DFT results

monoclinic ZrO<sub>2</sub> (#14), Ta atom occupying a Zr lattice site adjacent to a Mg atom occupying a Zr lattice site (TaZr–MgZr), charge 0, spin 1/2, about C1 symmetry, nucleus: Ta with 7 O at 1.87 to 2.29 Å, part of the defect, 4.26 Å from the atom with the most spin | PBEsol on HSE06 geometries (remark: transition-metal guests' couplings missed their lab check; this charge is never the stable one; the PAW potential made test molecules' isotropic parts too large; the isotropic part lacks core polarization) | isotropic hyperfine interaction parameter for tantalum-181: -1.50 MHz